First-principles data

La3Mn2Sb3O14 in R-3m
functional: SevenNet-0 (machine-learned potential)
average volume per atom: 13.7 Å^3/atom

Ba2AlInSn2H2 in Pm
functional: PBEsol
average volume per atom: 24.4 Å^3/atom

AgFeRh4Al2 in P4/mmm
functional: PBEsol
average volume per atom: 13.7 Å^3/atom

GaNiPt in C2/m
functional: MACE-MPA-0 (machine-learned potential)
average volume per atom: 13.6 Å^3/atom

Al₄As₂GaN₃ in P1
functional: HSE06
average volume per atom: 14.5 Å^3/atom

CaYPS in R3m
functional: HISS
average volume per atom: 23.3 Å^3/atom

Au₂InLu₂ in P4/mbm
functional: PBEsol
average volume per atom: 21.6 Å^3/atom

Mg5STe4 in I-4m2
functional: HSE06
average volume per atom: 31.2 Å^3/atom

Sc₃SiTe₂ in C2/m
functional: PET-OMat-S (machine-learned potential)
average volume per atom: 24.0 Å^3/atom

RhTaZr₂ in P4/mmm
functional: PET-OMAD-S (machine-learned potential)
average volume per atom: 18.4 Å^3/atom

Na2Sc2TiSn3O12 in R3
functional: MACE-MPA-0 (machine-learned potential)
average volume per atom: 12.2 Å^3/atom

CoMn₂O₆ in C2/m
functional: rVV10
remark: not the ground state
average volume per atom: 10.5 Å^3/atom

BeP₂Si in I4̄2d
functional: r2SCAN+D4
average volume per atom: 16.5 Å^3/atom

Sr5O4 in I4/m
functional: SevenNet-0 (machine-learned potential)
average volume per atom: 20.4 Å^3/atom

SSb₂Se₂ in C2/m
functional: rev-vdW-DF2
average volume per atom: 26.1 Å^3/atom

HgIr₂Mo in P4/mmm
functional: PBEsol
average volume per atom: 15.6 Å^3/atom

Li₄NbS₈TaV₂ in Imm2
functional: r2SCAN
average volume per atom: 15.1 Å^3/atom

Mg₂S₄SeZn₃ in Imm2
functional: HSE06
average volume per atom: 21.7 Å^3/atom

Cd₄HgS₂SeTe₂ in Cm
functional: r2SCAN
average volume per atom: 29.9 Å^3/atom

SiTaTi in P4/mbm
functional: r2SCAN
average volume per atom: 15.7 Å^3/atom

Al₆Cu₃Ni in Amm2
functional: PBEsol
average volume per atom: 13.5 Å^3/atom

Bi₂LaY in R3̄m
functional: r2SCAN+SOC
average volume per atom: 34.0 Å^3/atom

LaNi₁₀Sc₈Y in I4/mmm
functional: PBEsol
average volume per atom: 16.0 Å^3/atom

ordered CdSe₀.₇₅S₀.₂₅ in P4̄3m
functional: PET-OMat-S (machine-learned potential)
average volume per atom: 28.9 Å^3/atom